DFT results

Calculations on the (0001) surface of TiMo2In2C2 in P63/mmc with the study of adsorption in HSE06 (starting from r²SCAN's structures) yield a H adsorption energy (HSE06) of 0.00 eV.
Calculations on the (51-1) surface of Pd8AuZn2 in C2/m with the study of adsorption in HSE06 (starting from r²SCAN's structures) yield a H adsorption energy (HSE06) of -0.66 eV, a S adsorption energy (HSE06) of -1.27 eV and an E_ads(H) − E_ads(S) (HSE06) of 0.61 eV.
Calculations on the (001) surface of W6AlGe in Pmma with the study of adsorption in HSE06 (starting from r²SCAN's structures) yield a H adsorption energy (HSE06) of -0.64 eV.
Calculations on the (001) surface plane of KPtVO4 in C2/m (slab: large) with the study of adsorption in HSE06 (starting from r²SCAN+rVV10's structures) yield a H adsorption energy (HSE06) of 0.16 eV.
With the study of adsorption in HSE06 (starting from r²SCAN's structures), we obtain for the (001) surface plane of HfGe in P2_1/m a H adsorption energy (HSE06) of -0.07 eV, a N adsorption energy (HSE06) of -0.63 eV and an E_ads(H) − E_ads(N) (HSE06) of 0.55 eV.
With the study of adsorption in HSE06 (starting from r²SCAN's structures), we obtain for the (10-14) surface of ScHfC2 in R-3m a H adsorption energy (HSE06) of -1.77 eV.
With the study of adsorption in HSE06 (starting from r²SCAN's structures), we obtain for the (11-20) surface plane of KSnP in R3m (slab: large) a H adsorption energy (HSE06) of -0.77 eV.
With the study of adsorption in HSE06 (starting from r²SCAN+rVV10's structures), we obtain for the (001) surface plane of NbV3O10 in P-4m2 a H adsorption energy (HSE06) of -0.98 eV.